DFT results

Q: What does r2SCAN give for Al1 Sc1 Si1 in Cmcm (spin-orbit: if heavy)?
A: The 300 K resistivity of 8-nm-wide square nanowires from r2SCAN, corrected for spin-orbit interaction where applicable is 25.0 μΩ·cm.

Task: estimate the r2SCAN result for Ag6 Y1 Zn6 in Immm.
Answer: 300 K resistivity of 8-nm-wide square nanowires from r2SCAN, corrected for spin-orbit interaction where applicable 29.1 μΩ·cm, Drude transport lifetime τtr at T = 300 K 10.2 fs, r2SCAN Ziman electron-phonon resistivity at 77 K, SOC-corrected where applicable 3.73 μΩ·cm, r2SCAN plasma frequency 5.05 eV, r2SCAN phonon-limited temperature coefficient of resistivity α at 300 K with any correction for spin-orbit coupling 0.347 % per K and resistivity along the most resistive direction divided by that along the least resistive (r²SCAN, any spin-orbit correction included) 1.22

Q: What does r2SCAN give for C2 Si1 Zr3 in P63/mmc?
A: The 300 K resistivity of 8-nm-wide square nanowires from r2SCAN, corrected for spin-orbit interaction where applicable is 46.7 μΩ·cm, the Drude relaxation time at 300 K (r2SCAN, with any spin-orbit correction) is 7.5 fs, the r2SCAN Ziman electron-phonon resistivity at 77 K, SOC-corrected where applicable is 5.25 μΩ·cm, the unscreened free-carrier plasma energy (r2SCAN meta-GGA, any SOC correction included) is 4.56 eV, the r2SCAN phonon-limited temperature coefficient of resistivity α at 300 K with any correction for spin-orbit coupling is 0.380 % per K and the resistivity along the most resistive direction divided by that along the least resistive (r²SCAN, any spin-orbit correction included) is 1.18.

Q: What does r2SCAN give for Co3Cu2Al9 in P63/mmc (spin-orbit: if heavy)?
A: The 300 K resistivity of 8-nm-wide square nanowires from r2SCAN, corrected for spin-orbit interaction where applicable is 51.3 μΩ·cm.

Q: What does r2SCAN give for molybdenum mononitride in P-6m2 (spin-orbit: if heavy)?
A: The 300 K resistivity of 8-nm-wide square nanowires from r2SCAN, corrected for spin-orbit interaction where applicable is 22.2 μΩ·cm.

Task: estimate the r2SCAN result for Ru3 Sc1 Ti2 in Cmmm.
Answer: 300 K resistivity of 8-nm-wide square nanowires from r2SCAN, corrected for spin-orbit interaction where applicable 16.3 μΩ·cm, Drude relaxation time at 300 K (r2SCAN, with any spin-orbit correction) 40.9 fs, r2SCAN Ziman electron-phonon resistivity at 77 K, SOC-corrected where applicable 0.53 μΩ·cm, unscreened free-carrier plasma energy (r2SCAN meta-GGA, any SOC correction included) 5.29 eV, r2SCAN phonon-limited temperature coefficient of resistivity α at 300 K with any correction for spin-orbit coupling 0.380 % per K and resistivity along the most resistive direction divided by that along the least resistive (r²SCAN, any spin-orbit correction included) 1.32

Task: estimate the r2SCAN result for Sc4Se3S in P-3m1 (spin-orbit: if heavy).
Answer: 300 K resistivity of 8-nm-wide square nanowires from r2SCAN, corrected for spin-orbit interaction where applicable 61.3 μΩ·cm

Task: estimate the r2SCAN result for D023 MgAg3 in I4/mmm (spin-orbit: if heavy).
Answer: 300 K resistivity of 8-nm-wide square nanowires from r2SCAN, corrected for spin-orbit interaction where applicable 14.1 μΩ·cm

Q: What does r2SCAN give for Mg2BeC in R3m (spin-orbit: if heavy)?
A: The 300 K resistivity of 8-nm-wide square nanowires from r2SCAN, corrected for spin-orbit interaction where applicable is 69.7 μΩ·cm.

Task: estimate the r2SCAN result for Ca3 Ga1 N1 in Pm-3m (spin-orbit: if heavy).
Answer: 300 K resistivity of 8-nm-wide square nanowires from r2SCAN, corrected for spin-orbit interaction where applicable 41.6 μΩ·cm

Q: What does r2SCAN give for Al5 Cu1 Ni3 in R3m (spin-orbit: if heavy)?
A: The 300 K resistivity of 8-nm-wide square nanowires from r2SCAN, corrected for spin-orbit interaction where applicable is 18.1 μΩ·cm.

Q: What does r2SCAN give for Ga1 Mg3 N1 in Pm-3m (spin-orbit: if heavy)?
A: The 300 K resistivity of 8-nm-wide square nanowires from r2SCAN, corrected for spin-orbit interaction where applicable is 29.3 μΩ·cm.